DFT results

titanium(IV) carbide [Fm-3m, #225], I bound to the Ti vacancy, iodine with 6 C in its first coordination shell / DFT (r2SCAN) / d_min(I-C): 2.21 Å / off-centre distance of iodine from the closest ideal titanium site (vacated): 0.00 Å